DFT results

Q: What does DFT-PBEsol give for Ge at the Pd position (Ge(Pd)) (site 1 of 2) in alpha-NbPd3 (doped with 16.7% germanium)?
A: The density of electronic states g(E) within roughly 0.4 eV on either side of the Fermi level is 0.614 states/eV per atom.

Q: What does DFT-r2SCAN give for Cd at the Al position (Cd(Al)) in NiAs-type AlAs (sublattice concentration 1/24)?
A: The substitution energy E_sub is 1.18 eV.